Calculated properties

| compound | symmetry | system | method | result |
|---|---|---|---|---|
| ordered Mg0.75Cd0.25O | Pmn2_1 | at 300 K | DFT-r2SCAN | cubic forces at classical thermal displacements percent of harmonic 19; four phonon percent of heat carrying phonons scattering 6; tunnelling percent of conductivity 1 |
| C6H12Li2O12S2 | P-1 | - | r2SCAN+rVV10 | energy above hull 104 meV/atom; cohesive energy 4.48 eV/atom; density 1.96 g/cm³ |